With r²SCAN, we obtain for the orthorhombic CaSc₂S₄(100) surface (No. 62) (Ca termination above S, from the bulk band edges) an electron affinity of 3.47 eV. With HSE06, we obtain for the (001) surface of BiMnGaO5 (Pbam) (ending in half a plane of Bi2O2 over MnO2, from the bulk band edges) an electron affinity of 3.12 eV. With r²SCAN, we obtain for the orthorhombic Zn₂SiO₄(011) surface (No. 61) (SiO termination above O, from the bulk band edges) an electron affinity of 4.11 eV. Calculations on the (010) surface of BaSn2S5 (Pccn) (ending in S over Sn, from the bulk band edges) with HSE06 yield an electron affinity of 4.23 eV. With HSE06, we obtain for the orthorhombic LiCaSb(001) surface (No. 62) (Ca termination above Sb, from the bulk band edges) an electron affinity of 1.46 eV. With r²SCAN, we obtain for the monoclinic CuAlTeS(110) surface (No. 9) (Te termination above Al, from the bulk band edges) an electron affinity of 3.56 eV. Calculations on the β-Zn₂V₂O₇(010) surface (Zn termination above 2 O, from the bulk band edges) with r²SCAN yield an electron affinity of 5.10 eV. With r²SCAN, we obtain for the orthorhombic CaPbO₃(010) surface (No. 62) (O termination above Pb, from the bulk band edges) an electron affinity of 5.09 eV. Calculations on the monoclinic La₃Os₂O₁₀(001) surface (No. 12) (O termination above La, from the bulk band edges) with r²SCAN yield an electron affinity of 3.46 eV. Calculations on the (21-30) surface of CdS (P63mc) (ending in CdS over CdS, from the bulk band edges) with r2SCAN+rVV10 yield an electron affinity of 4.86 eV. Experiment gives CdS (wurtzite, P63mc) an electron affinity of 4.73 eV. Calculations on the zircon-type GdVO₄(110) surface (2 O termination above GdV, from the bulk band edges) with r²SCAN yield an electron affinity of 4.67 eV. With r2SCAN+rVV10, we obtain for the orthorhombic Ba₂MnS₃(001) surface (No. 62) (Ba termination above S, from the bulk band edges) an electron affinity of 1.90 eV. With r²SCAN, we obtain for the orthorhombic CaLaFe₂O₆(010) surface (No. 31) (2 O termination above Ca, from the bulk band edges) an electron affinity of 5.16 eV. Calculations on the orthorhombic Y₂ZnS₄(110) surface (No. 62) (2 S termination above ZnS₂, from the bulk band edges) with HSE06 yield an electron affinity of 3.68 eV. With r²SCAN, we obtain for the monoclinic SrCaSiO₄(101̄) surface (No. 11) (Ca termination above O, from the bulk band edges) an electron affinity of -0.92 eV. With r²SCAN, we obtain for the (010) surface of SrAg2TiS4 (I222) (ending in 2 S over SrAg2Ti, from the bulk band edges) an electron affinity of 4.74 eV. With HSE06, we obtain for the (11-1) surface of MgZn3O4 (Cm) (ending in Zn2O2 over MgZnO2, from the bulk band edges) an electron affinity of 4.06 eV. Calculations on the rhombohedral Ba₃Sc₄O₉(011̄2) surface (No. 148) (O termination above Ba, from the bulk band edges) with HSE06 yield an electron affinity of 0.02 eV. Calculations on the luzonite-type In₃GaAs₄(210) surface (No. 215) (a half layer of InGa termination above As, from the bulk band edges) with r2SCAN+rVV10 yield an electron affinity of 4.62 eV. With r2SCAN+rVV10, we obtain for the tetragonal ThNI(001) surface (No. 129) (I termination above Th, from the bulk band edges) an electron affinity of 3.14 eV. Calculations on the (20-1) surface of CuBSeS (Cc) (ending in CuS over B, from the bulk band edges) with r²SCAN yield an electron affinity of 3.39 eV. Calculations on the orthorhombic MgZnSe₂(100) surface (No. 31) (MgZnSe₂ termination above MgZnSe₂, from the bulk band edges) with HSE06 yield an electron affinity of 3.51 eV. With r²SCAN, we obtain for the monoclinic Ca₄Ta₂O₉(102̄) surface (No. 14) (2 O termination above O, from the bulk band edges) an electron affinity of 2.12 eV. Calculations on the (101) surface of Pd2US4 (I41/a) (ending in S over 3 Pd, from the bulk band edges) with HSE06 yield an electron affinity of 4.63 eV. Calculations on the (110) surface of SrGe2O5 (P-1) (ending in 2 O over O, from the bulk band edges) with HSE06 yield an electron affinity of 3.40 eV. Calculations on the cubic Rb₂TiF₆(110) surface (2 F termination above Rb₂TiF₂, from the bulk band edges) with HSE06 yield an electron affinity of 3.02 eV. Calculations on the monoclinic Ca₂InRhO₆(010) surface (No. 14) (O termination above O, from the bulk band edges) with HSE06 yield an electron affinity of 4.20 eV. Calculations on the tetragonal Sr₂GaTaO₆(101) surface (No. 87) (a half layer of Ga termination above O, from the bulk band edges) with HSE06 yield an electron affinity of 0.02 eV. With HSE06, we obtain for the trigonal Cs₂TcF₆(011̄1) surface (No. 164) (2 F termination above F, from the bulk band edges) an electron affinity of 3.06 eV. With r²SCAN, we obtain for the trigonal BaZnMo₂O₈(011̄2) surface (No. 164) (2 O termination above O, from the bulk band edges) an electron affinity of 3.37 eV. With r²SCAN, we obtain for the orthorhombic SrZrO₃(010) surface (No. 62) (O termination above Zr, from the bulk band edges) an electron affinity of 1.68 eV. With r²SCAN, we obtain for the rhombohedral Y₃ZrO₆(213̄1) surface (No. 148) (O termination above 2 O, from the bulk band edges) an electron affinity of 2.53 eV.